an isolated Ni adatom at the B-type step (triangular microfacet) on Ru(0001) was studied in transition-state theory on r²SCAN+rVV10 with PBEsol's prefactor (remark: this method missed its lab check on barriers; the program warned about an electronic state; the slab's magnetism may be an artefact), where its rate per path of descending the step by a hop (25 °C) equals 390 s⁻¹, its rate per path of descending the step by a hop (100 °C) equals 35000 s⁻¹, its rate per path of descending the step by a hop (250 °C) equals 6.1e+06 s⁻¹ and its rate per path of descending the step by a hop (400 °C) equals 1e+08 s⁻¹.